Formula  System  Theory  Remark  Bader charge on the kicked Si atom before the kick [e]  Average Bader charge on the bonded Ge neighbours prior to recoil [e]  Average Bader charge on the bonded Si neighbours prior to recoil [e]
H-covered Si0.5Ge0.5(100)(2×1) (two H per dimer, one on each atom)  recoil ejection of SiH from the surface, Si at z_top − 1.54 Å (z_top = highest atom), SiH kicked as one unit along the outward normal, bonded to the surface via 2 Si-Si and 1 Si-Ge, A = 1.22 nm², T = 0 K  r2SCAN  Bader's method divides the host's own bonds unreliably  0.66  0.09  0.22